At the HSE06 level, the S_Ge-Bi_Ge complex in Ge (ground-state structure at each charge state q) shows a relaxation volume of the defect with charge -1, electron chemical potential at the VBM of 14.9 Å³, a relaxation volume of the defect with charge -1, electron chemical potential at the CBM of 6.8 Å³, a lower bound over defect orientations of the formation energy change per unit tensile biaxial strain in the (001) plane, charge -1, Fermi level at VBM of -137 meV/%, a largest (most positive) strain derivative of the formation energy among defect orientations, (001) biaxial tension, charge state -1, Fermi level at the valence band maximum of 11 meV/%, a lowest slope of formation energy vs. tensile strain among defect orientations, uniaxial stress along [110], charge -1, Fermi level at the valence band maximum of -86 meV/% and a strain coefficient of the formation energy (tension positive) for uniaxial loading along [110] with free lateral relaxation, most positive over orientations, charge -1, Fermi level at E_V of 24 meV/%.

According to DD-r2SCAN, S on Si's site next to a vacancy of Si in diamond cubic Si in Fd-3m (in its lowest form at each charge) (remark: the spin is unsure) has an Ω_rel at q = 0 of -22.1 Å³, a lowest (most negative or least positive) strain derivative of the formation energy among defect orientations, (001) biaxial tension, q = 0 of 77 meV/%, a maximum dE_f/dε over defect orientations for biaxial tensile strain in the (001) plane, charge state 0 of 220 meV/%, a dE_f/dε for uniaxial stress ∥ [110] (ε > 0 in tension, q = 0, min. over orientations) of 4 meV/% and a strain derivative of the defect formation energy for uniaxial stress along [110] (tensile strain positive), charge state 0, maximum over defect orientations of 202 meV/%.

At the HSE06 level, N on C's site next to N on C's site in 4H-SiC in P63mc (in its lowest form at each charge) (remark: the pair may not be bound; not checked against measurements) shows a relaxation volume of the defect with charge +2, electron chemical potential at the VBM of -5.3 Å³, a relaxation volume of the defect with charge +2, electron chemical potential at the CBM of -4.6 Å³, a gradient of formation energy against tensile biaxial strain, (001) plane, charge +2, p-type limit (E_F at VBM) of 58 meV/%, a lowest slope of formation energy vs. tensile strain among defect orientations, uniaxial stress along [100], charge +2, Fermi level at the valence band maximum of 19 meV/% and a strain coefficient of the formation energy (tension positive) for uniaxial loading along [100] with free lateral relaxation, most positive over orientations, charge +2, Fermi level at E_V of 25 meV/%.

At the DD-r2SCAN level, the Hf_Si-C_O complex in alpha-quartz SiO2 (ground-state structure at each charge state q) (remark: depends on the cell's size; not checked against measurements) shows a relaxation volume of the defect with charge +1, electron chemical potential at the VBM of 13.8 Å³ and a relaxation volume of the defect with charge +1, electron chemical potential at the CBM of 34.5 Å³.

According to DD-r2SCAN, the O_N-N_O complex in sinoite (Si2N2O) (ground-state structure at each charge state q) (remark: not checked against measurements) has a relaxation volume of the defect with charge +1, electron chemical potential at the VBM of -1.8 Å³ and a relaxation volume of the defect with charge +1, electron chemical potential at the CBM of 8.3 Å³.

According to DD-r2SCAN, a vacancy of Cd in zinc-blende CdTe in F-43m (in its lowest form at each charge) (remark: not checked against measurements) has a relaxation volume of the defect with charge -2, electron chemical potential at the VBM of -29.5 Å³, a relaxation volume of the defect with charge -2, electron chemical potential at the CBM of -56.3 Å³, a gradient of formation energy against tensile biaxial strain, (001) plane, charge -2, p-type limit (E_F at VBM) of 51 meV/% and a strain derivative of the defect formation energy under uniaxial tension along [110], charge state -2, Fermi level at the VBM of 25 meV/%.

At the RPBE level, Li on Zr's site in rock-salt ZrN in Fm-3m (remark: not checked against measurements) shows an Ω_rel of -3.3 Å³, a dE_f/dε for biaxial strain in the (001) plane, tension positive of 77 meV/% and a formation energy change per unit tensile strain under [100] uniaxial stress of 32 meV/%.

According to HSE06, In on Zn's site next to a vacancy of Se in zinc-blende ZnSe in F-43m (in its lowest form at each charge) (remark: not checked against measurements) has a relaxation volume of the defect with charge +1, electron chemical potential at the VBM of 7.3 Å³, a relaxation volume of the defect with charge +1, electron chemical potential at the CBM of 18.9 Å³, a gradient of formation energy against tensile biaxial strain, (001) plane, charge +1, p-type limit (E_F at VBM) of -24 meV/%, a lowest slope of formation energy vs. tensile strain among defect orientations, uniaxial stress along [110], charge +1, Fermi level at the valence band maximum of -20 meV/% and a strain coefficient of the formation energy (tension positive) for uniaxial loading along [110] with free lateral relaxation, most positive over orientations, charge +1, Fermi level at E_V of -4 meV/%.